Computed values

At the vdW-DF3-opt2 level, Tl2Cu2ZrS4 (C2/m, No. 12) (remark: doubtful: it includes the strain energy of another functional's geometry) shows a ΔE_f of -0.87 eV per atom. According to GGA-PBEsol, YSc2N3 (P4/nmm) has a ΔE_f of -1.97 eV per atom. At the GGA-PBEsol level, LaZn3Al (I4mm, No. 107) shows a ΔE_f of -0.37 eV per atom. At the r²SCAN level, ordered K2.5Li0.5Sb (R-3m, No. 166) shows a ΔE_f of -0.57 eV per atom. According to rev-vdW-DF2, HfTiSnSe3S3 (Cm, No. 8) has a ΔE_f of -1.03 eV per atom. According to GGA-PBEsol, Sc2Te3 (R-3, No. 148) has a ΔE_f of -1.23 eV per atom. At the GGA-PBEsol level, Y4AlSe2 (Cmcm, No. 63) shows a ΔE_f of -1.18 eV per atom. According to LDA, TlHgCl3 (Pnma, No. 62) (remark: doubtful: it includes the strain energy of another functional's geometry) has a ΔE_f of -0.92 eV per atom. At the GGA-PBEsol level, Ti4AuInC2 (P-6m2, No. 187) shows a ΔE_f of -0.73 eV per atom. At the LDA level, MoCoP (Pnma, No. 62) (remark: doubtful: it includes the strain energy of another functional's geometry) shows a ΔE_f of -0.68 eV per atom. According to GGA-PBEsol, Li4NbSnF12 (C2/m) has a ΔE_f of -2.87 eV per atom. According to MS-PBEl, Mg2LaSnGe (I4mm, No. 107) (remark: doubtful: it includes the strain energy of another functional's geometry) has a ΔE_f of -0.54 eV per atom. According to rSCAN, TiFeAs (P-62m, No. 189) (remark: doubtful: it includes the strain energy of another functional's geometry) has a ΔE_f of -0.60 eV per atom. According to HSE, Nb5Mo4Co (P4/mmm, No. 123) (remark: doubtful: it includes the strain energy of another functional's geometry) has a ΔE_f of -0.03 eV per atom. According to GGA-PBEsol, ordered Mg0.5Zn0.5Se (Pna21, No. 33) has a ΔE_f of -0.93 eV per atom. At the GGA-PBEsol level, Fr2Ag4Cu2Te3S (Cm, No. 8) shows a ΔE_f of -0.28 eV per atom. According to WC, MgTa2O6 (C2/m, No. 12) (remark: doubtful: it includes the strain energy of another functional's geometry) has a ΔE_f of -2.83 eV per atom. At the HSE level, Rh4PtAl5 (P4/mmm, No. 123) (remark: doubtful: it includes the strain energy of another functional's geometry) shows a ΔE_f of -1.29 eV per atom. According to r²SCAN+SOC, Ag4Zn2Ga5 (C2/m, No. 12) (remark: doubtful: it includes the strain energy of another functional's geometry) has a ΔE_f of 0.04 eV per atom. According to GGA-PBEsol, Zn3Al2Te6 (R3, No. 146) has a ΔE_f of -0.39 eV per atom. According to WC, MgLa3Al2 (P4/mmm, No. 123) (remark: doubtful: it includes the strain energy of another functional's geometry) has a ΔE_f of -0.24 eV per atom. According to HSE, La6Ru2Zn (C2/m, No. 12) (remark: doubtful: it includes the strain energy of another functional's geometry) has a ΔE_f of -0.26 eV per atom. At the LDA level, a two-dimensional crystal of CrSeI (P21/m, No. 11) (1L nanosheet) (remark: doubtful: it includes the strain energy of another functional's geometry) shows a ΔE_f of -0.53 eV per atom. According to GGA-PBEsol, BaHfAsPO8 (Cm, No. 8) has a ΔE_f of -2.64 eV per atom. At the GGA-PBEsol level, SnGe3Si9C (Cm, No. 8) shows a ΔE_f of 0.14 eV per atom. According to r²SCAN, PbCdSnTe3 (Imm2, No. 44) has a ΔE_f of -0.38 eV per atom. At the LAK level, RhSb3Se4S4 (C2/m, No. 12) (remark: doubtful: it includes the strain energy of another functional's geometry) shows a ΔE_f of -0.22 eV per atom. At the MACE-MPA-0 (machine-learned potential) level, CaAgAsO4 (I-4, No. 82) shows a ΔE_f of -1.75 eV per atom. At the GGA-PBEsol level, Pb4Sn2S2TeSe3 (Cm, No. 8) shows a ΔE_f of -0.47 eV per atom. According to HSE, V4AlC2P (P-6m2) (remark: doubtful: it includes the strain energy of another functional's geometry) has a ΔE_f of -0.76 eV per atom. According to PET-MAD-S 1.6 (machine-learned potential), CsRbCd2P2 (P-3m1) has a ΔE_f of -0.47 eV per atom. At the PET-MAD-S 1.6 (machine-learned potential) level, HfTiAsP (P-3m1, No. 164) shows a ΔE_f of -1.29 eV per atom.